First-principles data

| Crystal | Symmetry | Theory | Compression modulus [GPa] |
|---|---|---|---|
| Eu4MgIn3 | No. 166 | PBEsol | 36 |
| Sc6Sb4SeS | No. 5 | PET-MAD-S 1.6 (machine-learned potential) | 70 |
| BaScLiTe3 | No. 11 | PET-MAD-S 1.6+D3(BJ) (machine-learned potential) | 36 |
| CoRuP2 | No. 11 | MACE-MPA-0 (machine-learned potential) | 174 |